First-principles data

Ni3InN [Pm-3m, No. 221], scandium substitutional on indium, 1/8 substitution
functional: optB88-vdW
electronic DOS in a window of about ±0.4 eV centered on the Fermi energy: 0.484 states/eV per atom

Fe13Ge3 [Pm-3m, No. 221], osmium substitutional on iron (site 2 of 4), 1/26 substitution
functional: PBEsol
electronic DOS in a window of about ±0.4 eV centered on the Fermi energy: 0.938 states/eV per atom
near-E_F spin polarization: 4.74 %
cell spin magnetic moment: 44.79 μ_B
largest local spin magnetic moment μ_spin: 2.495 μ_B

Ca5Mg [P-62m], neutral Mg vacancy, 36-atom cell
functional: r2SCAN+D3(BJ)-ATM
electronic DOS in a window of about ±0.4 eV centered on the Fermi energy: 1.067 states/eV per atom

hexagonal WC [P-6m2], Mn substituting for W, 1 in 18
functional: r2SCAN
electronic DOS in a window of about ±0.4 eV centered on the Fermi energy: 0.138 states/eV per atom

Ti2C [P-62m, No. 189]
functional: MS-PBEl
electronic DOS in a window of about ±0.4 eV centered on the Fermi energy: 0.651 states/eV per atom

ZrVSe4 [P21, No. 4], neutral vanadium-site vacancy, 24-site supercell
functional: r2SCAN
electronic DOS in a window of about ±0.4 eV centered on the Fermi energy: 0.428 states/eV per atom
near-E_F spin polarization: 15.47 %
cell spin magnetic moment: 1.42 μ_B
largest local spin magnetic moment μ_spin: 1.430 μ_B

Ca3Cu2Zn2Sb4 [P-3m1, No. 164], lithium substitutional on zinc, 1/6 substitution
functional: r2SCAN
electronic DOS in a window of about ±0.4 eV centered on the Fermi energy: 0.140 states/eV per atom

Mg4Ag5AuInHg [P2/m]
functional: r2SCAN+SOC
electronic DOS in a window of about ±0.4 eV centered on the Fermi energy: 0.233 states/eV per atom

Ti2RhCo5 [I4/mmm, No. 139]
functional: r2SCAN
electronic DOS in a window of about ±0.4 eV centered on the Fermi energy: 1.143 states/eV per atom

Ta4Mo3Ir [Pmmm, No. 47], neutral tantalum-site vacancy (next to 8 Mo), 32-site supercell
functional: r2SCAN
electronic DOS in a window of about ±0.4 eV centered on the Fermi energy: 0.625 states/eV per atom

Co3NiP4 [Pm, No. 6], neutral nickel-site vacancy, 32-site supercell
functional: PBEsol
electronic DOS in a window of about ±0.4 eV centered on the Fermi energy: 0.504 states/eV per atom

PdGeTe [P213, No. 198], neutral antisite germanium on the tellurium sublattice, 24-site supercell
functional: rev-vdW-DF2
electronic DOS in a window of about ±0.4 eV centered on the Fermi energy: 0.374 states/eV per atom